Calculated properties

Calculations on Ni4PdSc (space group No. 216) (under uniaxial strain of +3% in the [110] direction, other dimensions fixed) with r²SCAN yield an average nearest-neighbor distance ⟨dNN⟩ of 2.508 Å, a shortest Pd nearest-neighbour distance of 2.778 Å and a maximum distance from Pd to its first-shell neighbors of 2.964 Å.
With r²SCAN+rVV10, we obtain for Si2Te3 (space group R-3m) (on the lattice of Ge2Te3) an average nearest-neighbor distance ⟨dNN⟩ of 2.766 Å and a mean distance between the silicon site and the 6 closest atoms of 2.811 Å.
Calculations on CdMg5O6 (space group No. 38) (constrained to the Mg5ZnO6 lattice) with r²SCAN yield an average nearest-neighbor distance ⟨dNN⟩ of 1.971 Å and a mean distance between the cadmium site and the 5 closest atoms of 2.145 Å.
Calculations on HfNb2Ta2 (space group No. 12) (constrained to the TiTa2Nb2 lattice) with r²SCAN yield an average nearest-neighbor distance ⟨dNN⟩ of 2.814 Å and a mean distance between the hafnium site and the 14 closest atoms of 3.048 Å.